Calculated properties

compound, space group, system, functional, result
Mn₃CrS₆, R-3, -, HSE06 hybrid DFT, N(E) within ~0.4 eV of EF 0.274 states/eV per atom; spin polarization near the Fermi level 94.63 %; largest atomic spin magnetic moment 3.852 μ_B
Ag₄Pt₃, R3, "neutral N interstitial (Nᵢ), 28-atom cell", DFT-LDA, N(E) within ~0.4 eV of EF 0.533 states/eV per atom
Hf₂Si, I4/mcm, "Li on the Hf site (Li_Hf), 1 in 16", r2SCAN+rVV10, N(E) within ~0.4 eV of EF 0.553 states/eV per atom
ZnY₂Sb₄, P-4m2, "neutral Zn-on-Sb antisite defect (Zn_Sb) (site 2 of 3), 28-atom cell", HSE06 hybrid DFT, N(E) within ~0.4 eV of EF 0.244 states/eV per atom